At the GGA-PBEsol level, Pt1 Ru1 W2 [Amm2] shows a heat of formation of -0.1 eV atom⁻¹.